According to HSE06, an interface-adjacent H interstitial at the coherent Al0.5Ga0.5N/GaN(0001) heterointerface (depth 6.3 Å in Al0.5Ga0.5N from interface 1, GaN Ga-face (0001) contacting Al0.5Ga0.5N, coordination 1 Ga + 1 N (q = +1) and 2 Al + 1 Ga (q = -1)) (remark: one site in one model; the H stays a proton, with its electrons on the stack's own atoms; its depth differs with its charge; this method missed its lab check) has a disproportionation energy U_eff for 2 D^q → D^(q+1) + D^(q−1), q = 0 of -1.76 eV. At the r2SCAN level, O interstitial near the amorphous SiO2/amorphous InGaZnO4 interface (1.2 Å into the amorphous InGaZnO4 from interface 1, bonded to 1 In + 1 O at charge +2, bonded to 2 Ga + 1 In at charge -2) (remark: one site in one model; the defect moves or rebonds away from this site; the same calculation in HSE06 missed its lab check) shows a disproportionation energy U_eff for 2 D^q → D^(q+1) + D^(q−1), q = 0 of 0.87 eV. At the TASK level, an O vacancy near the interface of amorphous La2O3 on amorphous SiO2 (4.4 Å into the amorphous SiO2 from interface 1, at a site bonded to 2 Si) (remark: one site in one model; includes a wider rearrangement of the stack; not converged with the cell's size; an unsure charge correction; the same calculation in HSE06 missed its lab check) shows a disproportionation energy U_eff for 2 D^q → D^(q+1) + D^(q−1), q = +1 of 0.13 eV. At the HSE06 level, interstitial O near the interface of SiO2 on 4H-SiC(11-20) (3.5 Å into the amorphous SiO2 from interface 1, bonded to 1 O + 1 Si at charge +1, bonded to 2 Si at charge -2) (remark: one site in one model; the defect moves or rebonds away from this site; not converged with the cell's size; its depth differs with its charge; this method missed its lab check) shows a disproportionation energy U_eff for 2 D^q → D^(q+1) + D^(q−1), q = -1 of -1.17 eV. According to TASK, an As vacancy near the interface of In0.5Al0.5As strained in-plane to the In0.5Ga0.5As(001) lattice (z = 3.7 Å into In0.5Ga0.5As, with z = 0 at interface 1, site surrounded by 2 Ga and 2 In nearest neighbours) (remark: one site in one model; the defect moves or rebonds away from this site; not converged with the cell's size; the same calculation in HSE06 missed its lab check) has a disproportionation energy U_eff for 2 D^q → D^(q+1) + D^(q−1), q = -2 of -0.16 eV. According to HISS, a Ge monovacancy near the interface between Al2O3 and Ge(001) (4-fold Ge-coordinated site in Ge, 7.6 Å away from interface 1, where the upper Ge(001) face meets Al2O3) (remark: one site in one model; not converged with the cell's size; the same calculation in HSE06 missed its lab check) has a disproportionation energy U_eff for 2 D^q → D^(q+1) + D^(q−1), q = -1 of 0.19 eV. According to r2SCAN, an N vacancy near the interface of Si3N4 on GaN(1-100) (1.3 Å into the amorphous Si3N4 from interface 2, at a site bonded to 3 Si) (remark: one site in one model; not converged with the cell's size; the same calculation in HSE06 missed its lab check) has a disproportionation energy U_eff for 2 D^q → D^(q+1) + D^(q−1), q = 0 of -0.52 eV. At the r2SCAN level, V_O defect in the interface region of Si4O5N2 on Si(001) (4.8 Å deep in the a-Si4O5N2 layer measured from interface 2, bonded to 2 Si) (remark: one site in one model; the carrier is trapped on other atoms nearby; its rebonding leaves an atom further out short of a bond; not converged with the cell's size; the same calculation in HSE06 missed its lab check) shows a disproportionation energy U_eff for 2 D^q → D^(q+1) + D^(q−1), q = +1 of -0.82 eV. At the TASK level, a Si monovacancy near the interface between Si3N4 and Si(001) (d = 3.8 Å into Si from interface 1, 4 bonded Si neighbours) (remark: one site in one model; the defect moves or rebonds away from this site; includes a wider rearrangement of the stack; the carrier is trapped on other atoms nearby; its rebonding leaves an atom further out short of a bond; not converged with the cell's size; the same calculation in HSE06 missed its lab check) shows a disproportionation energy U_eff for 2 D^q → D^(q+1) + D^(q−1), q = 0 of 0.47 eV and a disproportionation energy U_eff for 2 D^q → D^(q+1) + D^(q−1), q = -1 of 0.21 eV. According to HSE06, V_O defect in the interface region of SiO2 on GaN(1-100) (2.3 Å deep in the a-SiO2 layer measured from interface 1, bonded to 2 Si) (remark: one site in one model; this method missed its lab check) has a disproportionation energy U_eff for 2 D^q → D^(q+1) + D^(q−1), q = +1 of -0.98 eV.